Calculated properties

DFT-r2SCAN gives Co1 In1 La4 in C2/m, No. 12 a colour parameter L* of 81, a redness (a*) of 1, a b* (CIELAB color) of 2 and a chroma (C*ab) of 2.